Simulation summary

formula; symmetry; case; method; remark; result
Cs2S2O8 (cesium peroxydisulfate); P21/c; -; r²SCAN; -; "highest phonon frequency 1324 cm-1; highest longitudinal phonon frequency at gamma 1323 cm-1; mean phonon frequency 442 cm-1; Debye temperature of the mean phonon frequency 848 K; widest phonon gap 213 cm-1; zero point energy 82.2 meV/atom"
Hf1 N2 Sr1; P4/nmm; -; r²SCAN; -; "electronic permittivity 5.98; ionic permittivity 17.2; refractive index 2.45; birefringence 0.037; reflectance below the gap 0.176; electronic polarisability 9.93 Å³ per formula unit"
K1 Se2 Sm1; R-3m; -; r2SCAN and r2SCAN+rVV10; -; highest polar longitudinal frequency 208 cm-1
Ag1 Sc1 Se2; P212121; at T = 300 K; r²SCAN; -; "median free path (heat carriers) 5.9 nm; median speed (heat carriers) 1.7 km/s; median lifetime (heat carriers) 4.6 ps"
half-Heusler ScAuSn; F-43m; at 600 K; r²SCAN; -; "median free path (heat carriers) 56 nm; median speed (heat carriers) 2.1 km/s; median lifetime (heat carriers) 24 ps"
Ca1 Cu2 Ge1 S4; I-42m; -; r²SCAN; without LO-TO splitting; highest zone-center phonon frequency 393 cm⁻¹
Ag2 O8 Sr5; I4/mmm; -; r²SCAN; -; "vibrational free energy (50 K) 49 meV/atom; vibrational free energy (100 K) 47 meV/atom; vibrational free energy (200 K) 34 meV/atom; vibrational free energy (298 K) 12 meV/atom; vibrational free energy (600 K) -95 meV/atom; vibrational free energy (1000 K) -295 meV/atom"
monoclinic Nb6C5; -; -; r²SCAN; -; "highest phonon frequency 696 cm-1; mean phonon frequency 383 cm-1; Debye temperature of the mean phonon frequency 735 K; widest phonon gap 217 cm-1; zero point energy 71.2 meV/atom; isochoric specific heat at 298 K 0.328 J/(g K)"